crystal; symmetry; case; theory; remark; ΔE_sub [eV]
Rb2Mn3O4; P-1; aluminum substituting for manganese (site 2 of 2), 1 of 12 replaced; DFT-r2SCAN; not the ground state; -2.3
A15 Mo3Pt; -; cobalt substituting for platinum, 1 of 8 replaced; DFT-PBEsol; -; 0.8